crystal; space group; case; method; remark; result; experiment
HfTa2Nb2C5; Cm, #8; neutral C vacancy (V_C) (site 5 of 5), simulation box of 30 atoms; r²SCAN; -; density of states within about 0.4 eV of the Fermi level 0.330 states/eV per atom; -
AuCu2Bi3; P-3m1, #164; Li replacing Cu (Li_Cu) (next to 2 Au and 6 Bi), Li doping level: 8.33%; PBE; -; density of states within about 0.4 eV of the Fermi level 0.424 states/eV per atom; -
Hf7ZrC8; P4/mmm; S substituting for C (site 1 of 4), 12.5% S; PW91; -; density of states within about 0.4 eV of the Fermi level 0.195 states/eV per atom; -
copper monoxide; P4_2/mmc, #131; Ag replacing Cu (Ag_Cu), Ag doping level: 12.5%; PBE; doubtful: the average over energy may be far from the value at the Fermi level itself, and can even change the other way; density of states within about 0.4 eV of the Fermi level 0.567 states/eV per atom; -
B2 LuIr; -; Sc replacing Lu (Sc_Lu), Sc doping level: 6.25%; PBEsol; doubtful; density of states within about 0.4 eV of the Fermi level 0.361 states/eV per atom; -
B1 yttrium monoarsenide; -; Si replacing As (Si_As), on 1 of 16 sublattice sites; PBEsol; -; density of states within about 0.4 eV of the Fermi level 0.222 states/eV per atom; -
Ta2NbVN4; P3m1, #156; W replacing Nb (W_Nb) (site 2 of 2), W doping level: 16.7%; r²SCAN; -; density of states within about 0.4 eV of the Fermi level 0.220 states/eV per atom; -
Si5C4Ge; Cm, #8; B replacing Si (B_Si) (site 3 of 5), on 1 of 15 sublattice sites; r²SCAN+D3(BJ); -; density of states within about 0.4 eV of the Fermi level 0.054 states/eV per atom; -
YSc3B8; P6/mmm, #191; -; rev-vdW-DF2; -; density of states within about 0.4 eV of the Fermi level 0.306 states/eV per atom; -
ZrNbO4; P-4m2, #115; neutral O vacancy (V_O) (4-fold site), simulation box of 24 atoms; PBEsol; doubtful; density of states within about 0.4 eV of the Fermi level 0.383 states/eV per atom; -
MgCu4Sn; F-43m, #216; Bi replacing Sn (Bi_Sn), on 1 of 4 sublattice sites; PBE; -; density of states within about 0.4 eV of the Fermi level 0.204 states/eV per atom; -
TaSi5Ge6; P-4m2, #115; -; PBE; -; density of states within about 0.4 eV of the Fermi level 0.323 states/eV per atom; -
WSiC2; P6_3mc, #186; Ga replacing Si (Ga_Si), Ga doping level: 12.5%; PBE; -; density of states within about 0.4 eV of the Fermi level 0.383 states/eV per atom; -
maslovite (PtBiTe); -; Se replacing Te (Se_Te), on 1 of 8 sublattice sites; LDA; -; density of states within about 0.4 eV of the Fermi level 0.450 states/eV per atom; -
W3MoGe2Si6; Imm2, #44; Zn replacing Si (Zn_Si) (next to 2 Ge, 3 Si and 5 W), Zn doping level: 8.33%; PBE; -; density of states within about 0.4 eV of the Fermi level 0.252 states/eV per atom; -
fcc copper; -; -; PBEsol; -; "density of states within about 0.4 eV of the Fermi level 0.326 states/eV per atom; Drude plasma energy (mean over directions) 9.106 eV; resistivity times mean free path, ρλ (mean over directions) 6.540 10⁻¹⁶ Ω m²"; plasma energy = 9.3 eV (bulk, Drude parameter)
PtAg2Au3; P4mm; -; LDA; -; density of states within about 0.4 eV of the Fermi level 0.358 states/eV per atom; -
TiNbAl6; Cmmm, #65; Sn replacing Al (Sn_Al) (site 2 of 3), Sn doping level: 16.7%; PBEsol+SOC; -; density of states within about 0.4 eV of the Fermi level 0.282 states/eV per atom; -
Pt2S2SeTe; P3m1, #156; Ga replacing Pt (Ga_Pt) (next to 3 S and 3 Te), Ga doping level: 12.5%; rev-vdW-DF2; doubtful: the average over energy may be far from the value at the Fermi level itself, and can even change the other way; density of states within about 0.4 eV of the Fermi level 0.271 states/eV per atom; -
ScNbB4; Pmmm, #47; C replacing B (C_B) (site 2 of 2), on 1 of 16 sublattice sites; PBEsol; -; density of states within about 0.4 eV of the Fermi level 0.168 states/eV per atom; -
Nb2W2S7Se; P3m1, #156; neutral antisite W on the Nb sublattice (W_Nb) (next to 6 S), simulation box of 36 atoms; GFN1-xTB (tight binding); doubtful: the average over energy may be far from the value at the Fermi level itself, and can even change the other way; density of states within about 0.4 eV of the Fermi level 0.483 states/eV per atom; -
WCrTe4; P-6m2, #187; -; rev-vdW-DF2; -; "density of states within about 0.4 eV of the Fermi level 0.405 states/eV per atom; spin polarisation near the Fermi level 39.12 %; largest spin moment on one atom 2.288 μB"; -
NbMo2S3Se3; P3m1, #156; neutral antisite S on the Mo sublattice (S_Mo) (site 1 of 2), simulation box of 36 atoms; GFN1-xTB (tight binding); -; density of states within about 0.4 eV of the Fermi level 0.518 states/eV per atom; -
Ti3Rh5; Pbam, #55; Pd replacing Rh (Pd_Rh) (next to 6 Rh and 6 Ti), Pd doping level: 10%; PBE; doubtful: the average over energy may be far from the value at the Fermi level itself, and can even change the other way; density of states within about 0.4 eV of the Fermi level 0.537 states/eV per atom; -